Computed values

formula; symmetry; system; functional; remark; result
hexagonal La2O3; P-3m1, no. 164; Si_La–Va_O center, most stable configuration of each charge state; HSE06; "the supercell may bias an open shell's anisotropy; not checked against measurements"; "slope of defect formation energy vs. (001) biaxial tensile strain, charge state +2, Fermi level at VBM 229 meV/%; strain derivative of the defect formation energy for uniaxial stress along [100] (tensile strain positive), charge state +2, E_F at the VBM, minimum over defect orientations -16 meV/%; formation energy change per unit tensile strain under [100] uniaxial stress, highest value over orientations, q = +2, E_F at the valence band maximum 66 meV/%"
ZrO2 in the polar orthorhombic Pca2_1 structure doped with Ge at 3.12% of cation sites and containing uncompensated O vacancies at 3.12% of O sites; -; fully relaxed Zr31GeO62 supercell, one special quasi-random structure; r2SCAN+rVV10; -; "mean Ge charge state from Bader partitioning, positive for electron loss 0.37 e; mean Zr charge state from Bader partitioning, positive for electron loss 2.68 e; mean O charge state from Bader partitioning, positive for electron loss -1.34 e"
ring opening of adsorbed cyclo[C(C)CCHCHCH] to adsorbed CHCHCHC(C)C on the mixed Ni/Si-terminated NiSi(111) surface; -; -; r2SCAN+rVV10//rev-vdW-DF2; "not checked against measurements; the surface itself rearranges"; ΔE of reaction with adsorbates at infinite separation 1.19 eV
reaction CHCHCHCHCHO* + O* → CCHCHCHCHO* + OH* on the Ni(111) surface; -; -; harmonic transition-state theory on r2SCAN+rVV10//rev-vdW-DF2; the same calculation in rev-vdW-DF2 missed its lab check on barriers; "log10 of the forward rate coefficient in s⁻¹ per surface site at 200 °C, for unit coverages of the reactants 0.7; log10 of the forward rate coefficient in s⁻¹ per surface site at 300 °C, for unit coverages of the reactants 2.9; log10 of the forward rate coefficient in s⁻¹ per surface site at 400 °C, for unit coverages of the reactants 4.4; log10 of the reverse rate constant in s⁻¹ at 300 °C, per site at unit coverages 3.7"